At the HSE06 on r²SCAN geometries level, an O atom (bonded to 1 In, 1 Ga and 1 Zn; 2.55 Å from the defect) at interstitial H (charge -1; as H on metal; nearest metals Ga at 1.6 Å, Zn at 2.3 Å, Zn at 2.5 Å, In at 3.1 Å and Ga at 3.1 Å) in amorphous InGaZnO4 cooled from the melt at 270 K/ps (remark: such values missed their lab check; a learned potential made the glass; usually not the lowest form at this charge; the sign means little, as η is near 1) shows a C_Q(¹⁷O) of -3.92 MHz.